| Compound | System | Theory | Remark | Cartesian force constant between the bond's two atoms (along the bond) [eV/Å²] |
|---|---|---|---|---|
| bare In2O3(111) in the bixbyite structure | band of the Mo-Cl stretch of Cl bonded to Mo (one mode per cell) at the reacting site after the step MoO2Cl2 → MoO2Cl* + Cl*, 1.8 nm² surface cell | r2SCAN+rVV10 | other bonds also changed, which the equation doesn't show; noisy force constants; the product may have lower forms | 17.2 |